Simulation summary

compound & case & functional & remark & Co 2p3/2 core-level binding energy relative to EF (calibrated against one experimental peak) [eV] \\
\hline
pristine cobalt (0001) substrate & surface Co atom (bonded to H and 9 Co; level with the adsorbate-free surface's top heavy atom; one of 2 alike) beside the adsorbed product of the step H2O → OH* + H* (H2O dissociates at a bond to H), 1.19 nm⁻² coverage & RPBE ΔSCF on r²SCAN+rVV10 geometries & its calibration, in a metal, may not carry over; the product may have lower forms; about the mean of a spin-split line & 778.13 \\